Calculated properties

Task: estimate the r2SCAN+D3(BJ) result for SbP5 (space group Cm).
Answer: density 3.567 g/cm^3, mean NN distance 2.277 Å, lattice constant a 10.84 Å, unit-cell parameter b 3.440 Å, c 8.152 Å and β (conventional cell) 122.0 degrees

Q: What does DFT (PBEsol) give for Sb2S2Se (space group Pnnm)?
A: The density is 4.879 g/cm^3, the mean NN distance is 2.725 Å, the lattice constant a is 5.421 Å, the unit-cell parameter b is 12.29 Å, the c is 3.951 Å and the avg. NN distance at the Sb site (6 neighbors) is 2.757 Å.

Task: estimate the DFT (r2SCAN) result for In2CS (space group I-42d).
Answer: density 5.478 g/cm^3, mean NN distance 2.289 Å, lattice constant a 5.563 Å, c 10.72 Å and avg. NN distance at the In site (2 neighbors) 2.176 Å

Task: estimate the DFT (PBEsol) result for Pr2Zr2O5S2 (space group I4/mmm).
Answer: density 5.402 g/cm^3, mean NN distance 2.268 Å, lattice constant a 3.963 Å, c 23.82 Å and avg. NN distance at the Zr site (5 neighbors) 2.042 Å

Task: estimate the DFT (r2SCAN) result for LaSc5N6 (space group P-3m1).
Answer: density 4.993 g/cm^3, mean NN distance 2.297 Å, lattice constant a 3.260 Å, c 16.18 Å and avg. NN distance at the La site (6 neighbors) 2.519 Å

Q: What does DFT (r2SCAN) give for Sc3GaAl2N6 (space group P-3m1)?
A: The density is 4.718 g/cm^3, the mean NN distance is 2.133 Å, the lattice constant a is 3.066 Å, the c is 14.81 Å and the avg. NN distance at the Ga site (6 neighbors) is 2.133 Å.

Task: estimate the DFT (r2SCAN) result for Sr4OSe3 (space group R-3m).
Answer: density 4.645 g/cm^3, mean NN distance 2.969 Å, lattice constant a 4.224 Å, c 41.87 Å and avg. NN distance at the O site (6 neighbors) 2.790 Å

Task: estimate the DFT (r2SCAN) result for RbMg4P2Bi (space group P4/mmm).
Answer: density 3.436 g/cm^3, mean NN distance 2.775 Å, lattice constant a 4.492 Å, c 10.86 Å and avg. NN distance at the Bi site (8 neighbors) 2.955 Å